Relaxed structures from a DFT study of the reaction HCOOH* → HCO* + OH* on Ir(111) precovered with 7.8 CO per nm²

They can include metastable forms and reference structures, such as a clean host or a free molecule. Learned potentials proposed many of the starting structures, and made any amorphous part.

A slab (C8Ir96O8), relaxed in rev-vdW-DF2 with the first 64 atoms held:
112
Lattice="10.9144 0 0 -5.4572 9.4522 0 0 0 27.5" pbc="T T F"
Ir 1.364 0.788 6
Ir 4.093 0.788 6
Ir 6.822 0.788 6
Ir 9.55 0.788 6
Ir 0 3.151 6
Ir 2.729 3.151 6
Ir 5.457 3.151 6
Ir 8.186 3.151 6
Ir -1.364 5.514 6
Ir 1.364 5.514 6
Ir 4.093 5.514 6
Ir 6.822 5.514 6
Ir -2.729 7.877 6
Ir 0 7.877 6
Ir 2.729 7.877 6
Ir 5.457 7.877 6
Ir 0 0 8.228
Ir 2.729 0 8.228
Ir 5.457 0 8.228
Ir 8.186 0 8.228
Ir -1.364 2.363 8.228
Ir 1.364 2.363 8.228
Ir 4.093 2.363 8.228
Ir 6.822 2.363 8.228
Ir -2.729 4.726 8.228
Ir 0 4.726 8.228
Ir 2.729 4.726 8.228
Ir 5.457 4.726 8.228
Ir -4.093 7.089 8.228
Ir -1.364 7.089 8.228
Ir 1.364 7.089 8.228
Ir 4.093 7.089 8.228
Ir 0 1.575 10.456
Ir 2.729 1.575 10.456
Ir 5.457 1.575 10.456
Ir 8.186 1.575 10.456
Ir -1.364 3.938 10.456
Ir 1.364 3.938 10.456
Ir 4.093 3.938 10.456
Ir 6.822 3.938 10.456
Ir -2.729 6.301 10.456
Ir 0 6.301 10.456
Ir 2.729 6.301 10.456
Ir 5.457 6.301 10.456
Ir -4.093 8.665 10.456
Ir -1.364 8.665 10.456
Ir 1.364 8.665 10.456
Ir 4.093 8.665 10.456
Ir 1.364 0.788 12.684
Ir 4.093 0.788 12.684
Ir 6.822 0.788 12.684
Ir 9.55 0.788 12.684
Ir 0 3.151 12.684
Ir 2.729 3.151 12.684
Ir 5.457 3.151 12.684
Ir 8.186 3.151 12.684
Ir -1.364 5.514 12.684
Ir 1.364 5.514 12.684
Ir 4.093 5.514 12.684
Ir 6.822 5.514 12.684
Ir -2.729 7.877 12.684
Ir 0 7.877 12.684
Ir 2.729 7.877 12.684
Ir 5.457 7.877 12.684
Ir 1.361 2.364 14.881
Ir 4.108 2.362 14.885
Ir 6.829 2.353 14.888
Ir 9.537 2.365 14.922
Ir -2.72 4.715 14.889
Ir 0.007 4.731 14.891
Ir 2.754 4.737 14.912
Ir 5.448 4.728 14.912
Ir -1.35 7.102 14.895
Ir 1.384 7.099 14.91
Ir 6.81 7.078 14.886
Ir -2.725 9.441 14.884
Ir 0.006 9.439 14.91
Ir 2.732 9.442 14.945
Ir 5.434 9.442 14.892
Ir 4.091 7.078 14.965
Ir 2.711 1.572 17.04
Ir 5.451 1.569 17.036
Ir 1.377 3.897 17.041
Ir 6.845 3.933 17.041
Ir -2.708 6.295 17.03
Ir -0.004 6.297 17.036
Ir -4.083 8.674 17.031
Ir 0.05 1.578 17.051
Ir 8.18 1.614 17.264
Ir 4.109 3.87 17.284
Ir -1.322 3.967 17.3
Ir 2.71 6.261 17.268
Ir 5.527 6.281 17.288
Ir -1.412 8.661 17.295
Ir 1.335 8.66 17.266
Ir 4.145 8.682 17.27
C 8.009 1.839 19.095
C 4.19 3.506 19.098
C -1.125 4.229 19.118
C 2.577 6.061 19.103
C 5.846 6.178 19.107
C -1.752 8.667 19.113
C 1.21 8.661 19.109
C 4.339 8.811 19.105
O 7.894 1.999 20.233
O 4.254 3.251 20.223
O -0.979 4.412 20.25
O 2.51 5.922 20.249
O 6.053 6.102 20.243
O -1.996 8.67 20.242
O 1.13 8.666 20.262
O 4.462 8.89 20.252
